a mean-field microkinetic model on rev-vdW-DF2 (worse than guessing on published processes) predicts that Ru-on-Ru(0001) thermal ALD (Ru(CpMe)2 first, N2O second) (doses: 10 Pa for 2 s then 100 Pa for 10 s, with 5 s purges) (remark: this model missed its lab check; the model has no sink for the precursor's carbon, so any that stays limits growth; no growth of Ru, with solid C favoured; that may be false, as this functional puts deposition too far uphill) has a net growth per cycle (GPC) of Ru at 100 °C of 0.00 atoms/nm² and a net growth per cycle (GPC) of Ru at 200 °C of 0.00 atoms/nm².